Computed values

1. Ni8PdPt6 [C2/m]: DFT (r2SCAN) enthalpy of formation -0.08 eV atom⁻¹
2. Pb2LiNaBr6 [R3, no. 146]: r²SCAN+rVV10 shifted to the HSE06 gap static refractive index n(0) 2.06, ε_∞ 4.25, RI at 589 nm 2.15, long-wavelength refractive-index anisotropy 0.035, double refraction for 589 nm light 0.041, V-number 16
3. FrTbTe2 [R-3m]: r²SCAN+rVV10 shifted to the HSE06 gap static refractive index n(0) 2.51, ε_∞ 6.29, RI at 589 nm 2.83, long-wavelength refractive-index anisotropy 0.080, double refraction for 589 nm light 0.143, direct-transition absorption onset at α = 1 × 10⁴ cm⁻¹ 2.67 eV
4. SrAgScSe3 [C2/m]: DFT (r2SCAN) b-axis electron effective mass 0.41 mₑ, electron effective mass along c 0.51 mₑ, conduction-band effective mass along the bc-plane normal 1.3 mₑ
5. ZnCrP2O7 [P-1]: r²SCAN+U elastic modulus c45 -6.2 GPa, elastic modulus c46 8.3 GPa, elastic modulus c56 -4.9 GPa
6. BaMg2Se3 [Immm]: r²SCAN+rVV10 b-axis hole effective mass 0.26 mₑ, c-axis hole effective mass 0.64 mₑ, m_h* along a 1.2 mₑ
7. InY3Se6 [Cmc21, no. 36]: r²SCAN+rVV10 cell volume per atom 26.5 Å³ per atom
8. SnGa3Sr [Imm2, no. 44]: DFT (r2SCAN) real permittivity ε′ at 633 nm 3.9, imaginary dielectric function ε_2(633 nm) 25
9. NbTiCaSrO6 [F-43m, no. 216]: r²SCAN+U imaginary part of the dielectric constant due to interband transitions at 0.5 eV 0.82, imaginary part of the dielectric constant due to interband transitions at 0.75 eV 0.22, imaginary part of the dielectric constant due to interband transitions at 1 eV 0.08, imaginary part of the dielectric constant due to interband transitions at 1.25 eV 0.03, imaginary part of the dielectric constant due to interband transitions at 1.5 eV 0.02, imaginary part of the dielectric constant due to interband transitions at 2 eV 0.01
10. CaFeOSe [Pnma]: DFT (r2SCAN) average Bader charge of Ca 1.54 e, average Bader charge of Fe 1.14 e, average Bader charge of O -1.36 e, average Bader charge of Se -1.31 e
11. In5Ag4 [C2/m, no. 12]: DFT (r2SCAN) bare Drude plasma energy 6.57 eV, smallest principal value of unscreened ħω_p 5.93 eV, lowest bulk plasmon energy 10.31 eV, localised surface plasmon Q factor (−ε_1/ε_2) for 633 nm light 1.2, total solar absorptance of an opaque surface 18 %, visible transmittance T_vis at a film thickness of 10 nm 17 %
12. Y3AuC2 [P63/mmc]: hybrid DFT (HSE06) computed lowest direct bandgap 0.07 eV, computed electronic band gap E_g with SOC included 0.00 eV